{"compound": "PN₂H", "space_group": "P2₁2₁2₁, no. 19", "method": "strained cells' stresses (r2SCAN)", "longitudinal modulus, as AMSET was given it [GPa]": 150}
{"compound": "LiGe₃SbTe₅", "space_group": "R3m, no. 160", "system": "temperature: 600, bands: hse06, carriers: holes, doping: 19", "method": "strained cells' stresses (r2SCAN+rVV10)", "longitudinal modulus, as AMSET was given it [GPa]": 66}
{"compound": "Cu4HfSe4", "space_group": "P-43m", "system": "temperature: 600, bands: hse06, carriers: electrons, doping: 19", "method": "strained cells' stresses (r2SCAN)", "longitudinal modulus, as AMSET was given it [GPa]": 110}
{"compound": "Zn₄MgSe₅", "space_group": "P3m1, no. 156", "method": "strained cells' stresses (r2SCAN+rVV10)", "longitudinal modulus, as AMSET was given it [GPa]": 97}
{"compound": "InNa₃O₃", "space_group": "P1̄, no. 2", "method": "strained cells' stresses (r2SCAN)", "longitudinal modulus, as AMSET was given it [GPa]": 74}
{"compound": "BeHgS₂", "space_group": "I4̄2d, no. 122", "method": "strained cells' stresses (r2SCAN)", "longitudinal modulus, as AMSET was given it [GPa]": 123}
{"compound": "LaCdAsO", "space_group": "P4/nmm", "system": "temperature: 300, bands: hse06, carriers: holes, doping: 19", "method": "strained cells' stresses (r2SCAN)", "longitudinal modulus, as AMSET was given it [GPa]": 119}
{"compound": "AlInO₃", "space_group": "P6₃/mmc, no. 194", "method": "strained cells' stresses (r2SCAN)", "longitudinal modulus, as AMSET was given it [GPa]": 339}
{"compound": "BaSe₂S", "space_group": "P4̄2₁m, no. 113", "method": "strained cells' stresses (r2SCAN+rVV10)", "longitudinal modulus, as AMSET was given it [GPa]": 66}
{"compound": "phase II KNO₃", "method": "strained cells' stresses (r2SCAN)", "longitudinal modulus, as AMSET was given it [GPa]": 32}
{"compound": "BiCd₂O₆As", "space_group": "Cmc2₁, no. 36", "method": "strained cells' stresses (r2SCAN)", "longitudinal modulus, as AMSET was given it [GPa]": 104}
{"compound": "AlInLi₂Se₄", "space_group": "I4̄, no. 82", "method": "strained cells' stresses (r2SCAN+rVV10)", "longitudinal modulus, as AMSET was given it [GPa]": 62}
{"compound": "AlY₃S₆", "space_group": "Cmc2₁, no. 36", "method": "strained cells' stresses (r2SCAN+rVV10)", "longitudinal modulus, as AMSET was given it [GPa]": 117}
{"compound": "CdZn4Se5", "space_group": "I-4m2", "method": "strained cells' stresses (r2SCAN)", "longitudinal modulus, as AMSET was given it [GPa]": 97}
{"compound": "AlCuGeSe₄", "space_group": "I4̄, no. 82", "method": "strained cells' stresses (r2SCAN)", "longitudinal modulus, as AMSET was given it [GPa]": 83}
{"compound": "Al₂Zn₂S₅", "space_group": "P2₁, no. 4", "system": "temperature: 300, bands: hse06, carriers: electrons, doping: 19", "method": "strained cells' stresses (r2SCAN)", "longitudinal modulus, as AMSET was given it [GPa]": 87}
{"compound": "InAl4Sb5", "space_group": "Imm2", "method": "strained cells' stresses (r2SCAN+rVV10)", "longitudinal modulus, as AMSET was given it [GPa]": 95}
{"compound": "TlInS2-III", "space_group": "P63/mmc", "method": "strained cells' stresses (r2SCAN+rVV10)", "longitudinal modulus, as AMSET was given it [GPa]": 93}
{"compound": "Ca₂AsBr", "space_group": "R3̄m, no. 166", "method": "strained cells' stresses (r2SCAN+rVV10)", "longitudinal modulus, as AMSET was given it [GPa]": 68}
{"compound": "SnMgAsP", "space_group": "Cc, no. 9", "system": "temperature: 600, bands: hse06, carriers: electrons, doping: 19", "method": "strained cells' stresses (r2SCAN+rVV10)", "longitudinal modulus, as AMSET was given it [GPa]": 95}
{"compound": "AlInAg₂Te₄", "space_group": "I4̄, no. 82", "method": "strained cells' stresses (r2SCAN+rVV10)", "longitudinal modulus, as AMSET was given it [GPa]": 67}
{"compound": "corundum-type In2O3", "space_group": "R-3c", "method": "strained cells' stresses (r2SCAN)", "longitudinal modulus, as AMSET was given it [GPa]": 268}
{"compound": "GaBe₂AgTe₄", "space_group": "I4̄2m, no. 121", "method": "strained cells' stresses (r2SCAN+rVV10)", "longitudinal modulus, as AMSET was given it [GPa]": 91}
{"compound": "Ga₂Mg₂Te₂S₃", "space_group": "P3̄m1, no. 164", "method": "strained cells' stresses (r2SCAN+rVV10)", "longitudinal modulus, as AMSET was given it [GPa]": 67}